Computed values

1. NaBNH5 (sodium amidoborane) in Pbca, #61: r2SCAN+rVV10 conduction-band effective mass 0.73 m₀
2. Sc4RhZn3 in Pmmm, #47: DFT-r2SCAN unscreened Drude plasma frequency ħω_p 4.41 eV, smallest eigenvalue of the unscreened plasma frequency tensor 3.74 eV, lowest plasmon energy ħω_pl 13.26 eV, negative of the ratio of the real to the imaginary part of the permittivity at 633 nm 0.07, solar absorptance of an opaque sample 46 %, visible light transmittance of a 10 nm film 34 %
3. ordered BiSI0.5Cl0.5 in Pmm2, #25: DFT-r2SCAN r2SCAN band gap without spin-orbit coupling 1.54 eV
4. Rb2In4O7 in P-31m, #162: DFT-r2SCAN calculated Eg^dir 2.16 eV
5. 2H-chromium diselenide: r2SCAN+rVV10 Cr-site Vzz -4.32 ×10²¹ V/m², Cr-site field-gradient asymmetry parameter 0.71, modulus of the chromium nuclear quadrupole coupling e²Qq/h 15.7 MHz, Cr NQR frequency ν_NQR (highest line) 8.47 MHz, Se-site Vzz -12.3 ×10²¹ V/m², Se-site field-gradient asymmetry parameter 0.15
6. MgPd15Bi4 in P4/mmm, #123: DFT-r2SCAN ωp 2.75 eV, vF,rms 3.42 ×10⁵ m/s, product of electrical resistivity ρ and carrier mean free path λ 25.1 ×10⁻¹⁶ Ω m², smallest principal plasma frequency 1.99 eV, ħω_p (max) 3.06 eV, resistivity × MFP along the best axis 20.5 ×10⁻¹⁶ Ω m²
7. Mg5Rh6Bi in Cmmm, #65: DFT-r2SCAN mean Mg Bader volume 5.2 Å^3, mean Rh Bader volume 23.2 Å^3, mean Bi Bader volume 18.8 Å^3
8. Zr2MoSi2 in P4/mbm: DFT-r2SCAN absorptive part of the interband relative permittivity at 3 eV 16, absorptive part of the interband relative permittivity at 5 eV 8.7
9. PuI2Br in Immm: r2SCAN+rVV10 calculated band-gap energy 0.8 eV
10. Ta6NbPd in Cmmm, #65: DFT-r2SCAN mean Ta Bader volume 17.3 Å^3, mean Nb Bader volume 16.5 Å^3, mean Pd Bader volume 19.8 Å^3
11. AgCoCl4 in P2/c, #13: r2SCAN+U+rVV10 closest Co–Cl contact distance 2.41 Å, closest Ag–Cl contact distance 2.44 Å
12. Sn2VBr6 in P21/c, #14: r2SCAN+U+rVV10 width of the fully spin-polarized energy window below the VBM 0.98 eV, energy separation between the spin-up and spin-down conduction band minima 0.06 eV
13. C8H12O2 in P21/c, #14: r2SCAN+rVV10 electron effective mass me* at 8° from a 0.70 m₀, me*[010] 0.93 m₀, me* at 8° from the ab-plane normal 1.2 m₀
14. La2Sn5 in Cmmm, #65: DFT-r2SCAN nearest-neighbour Sn–Sn distance 3.02 Å, closest La–Sn contact distance 3.31 Å
15. SrPdF6 in R-3: DFT-HSE06 calculated band-gap energy 4.3 eV
16. Ni5Pd4Cu2 in P-1, #2: DFT-r2SCAN nearest-neighbour Ni–Ni distance 2.46 Å, closest Pd–Cu contact distance 2.54 Å, closest Ni–Pd contact distance 2.55 Å
17. Hf5N2 in C2/c, #15: DFT-r2SCAN (remark: metallic, and in good metals electrons carry most of the heat) bulk/shear modulus ratio 1.98, longitudinal wave velocity 4.69 km/s, transverse elastic wave velocity vt 2.58 km/s, mean sound speed 2.87 km/s, Debye temperature 336 K, κ_min 0.85 W/m-K
18. Y2B3C2 in Cmmm, #65: DFT-r2SCAN ωp 4.69 eV, vF,rms 5.85 ×10⁵ m/s, product of electrical resistivity ρ and carrier mean free path λ 13.8 ×10⁻¹⁶ Ω m², smallest principal plasma frequency 4.07 eV, ħω_p (max) 5.46 eV, resistivity × MFP along the best axis 10.3 ×10⁻¹⁶ Ω m²
19. LaYGa in Pnma, #62: DFT-r2SCAN closest Y–Ga contact distance 2.97 Å, closest La–Ga contact distance 3.24 Å
20. Ac2VN3 in C2/c, #15: DFT-r2SCAN mean Ac Bader volume 22.9 Å^3, mean V Bader volume 9.2 Å^3, mean N Bader volume 15.1 Å^3
21. Rb4LiCu3F12 in I4/mmm, #139: DFT-r2SCAN atomic volume 14 Å^3/atom
22. half-Heusler HfCoAs: DFT-HSE06 calculated Eg^dir 2.35 eV, calculated band gap in the presence of spin-orbit coupling 1.75 eV, calculated lowest direct energy gap with spin–orbit effects 2.32 eV
23. Hf2NiN in Cmcm: DFT-r2SCAN Fermi-level DOS including spin-orbit effects 0.44 per eV per atom, SOC-corrected cohesive energy 6.49 eV atom⁻¹
24. Ba4NiOs2O12 in R-3m, #166: r2SCAN+U magnitude of the spin contribution to the nickel magnetic moment in the presence of SOC 1.74 μ_B, magnitude of the spin contribution to the osmium magnetic moment in the presence of SOC 0.40 μ_B, net μ_spin (SOC) 3.87 μB per formula unit
25. MgRh2In in P4/mmm: DFT-r2SCAN absorptive part of the interband relative permittivity at 0.5 eV 21, absorptive part of the interband relative permittivity at 0.75 eV 18, absorptive part of the interband relative permittivity at 1 eV 18, absorptive part of the interband relative permittivity at 1.25 eV 19, absorptive part of the interband relative permittivity at 1.5 eV 20, absorptive part of the interband relative permittivity at 2 eV 18
26. Ag2Ni2RhO6 in C2/m, #12: DFT-HSE06 calculated band-gap energy 0.2 eV
27. Nb6ZnSn in Cmmm, #65: DFT-r2SCAN width of the energy range where the principal components of Re ε differ in sign 0.00 eV, mean interband ε″ (800–2500 nm) 47
28. BaAl4S7 in Pmn21, #31: DFT-r2SCAN electron density-of-states effective mass 0.68 m₀, 300 K effective density of conduction-band states NC 1.4e+19 cm^-3, splitting between the lowest and second-lowest conduction bands 0.39 eV, effective mass of holes 2.1 m₀, density of states effective mass of holes 3.4 m₀, NV (300 K) 1.5e+20 cm^-3
29. Mn2PuS4 in Cmcm: DFT-r2SCAN local magnetic moment on Mn 4.11 μ_B, local magnetic moment on Pu 4.68 μ_B
30. Ca3Ag2InAl6 in R-3m, #166: DFT-r2SCAN Re εr at 633 nm wavelength -5.1, optical dielectric constant (imaginary part, 633 nm) 21
31. Li6Mn5O10 in Cm, #8: DFT-HSE06 calculated band-gap energy 2.2 eV
32. LiNbO3-type LiOsO3 in R3c: DFT-r2SCAN average Bader charge of Li 0.90 e, average Bader charge of Os 2.38 e, average Bader charge of O -1.09 e